r²SCAN predicts that NbGe [P213, cubic] (remark: −0.72 eV on another face) has a H adsorption energy (r2SCAN) of -0.453 eV.
r²SCAN predicts that the (100) surface of CuAsSe [Pnma] has a H adsorption energy (r2SCAN) of 0.32 eV, a Cl adsorption energy (r2SCAN) of -0.17 eV and an E_ads(H) − E_ads(Cl) (r2SCAN) of 0.49 eV.
r²SCAN predicts that the (0001) surface of Ni2HfSi [P63/mmc] has a H adsorption energy (r2SCAN) of -1.09 eV, a S adsorption energy (r2SCAN) of -4.271 eV and an E_ads(H) − E_ads(S) (r2SCAN) of 3.18 eV.
r²SCAN gives a Ta5Ga3(101) slab [I4/mcm, tetragonal] a H adsorption energy (r2SCAN) of -1.238 eV.
r²SCAN predicts that a Ce2Ni2In(201) slab [P4/mbm, tetragonal] has a H adsorption energy (r2SCAN) of -0.79 eV, a N adsorption energy (r2SCAN) of -1.81 eV and an E_ads(H) − E_ads(N) (r2SCAN) of 1.02 eV.
r²SCAN gives a ZrSi2-type HfGe2(021) slab a H adsorption energy (r2SCAN) of -0.12 eV.
r²SCAN predicts that the (010) surface of V2Al [Fmmm] has a H adsorption energy (r2SCAN) of -1.05 eV, a Cl adsorption energy (r2SCAN) of -2.37 eV and an E_ads(H) − E_ads(Cl) (r2SCAN) of 1.32 eV.
r²SCAN gives a NbAuAl2(001) slab [P4/mmm, tetragonal] (slab: large) a H adsorption energy (r2SCAN) of 0.05 eV.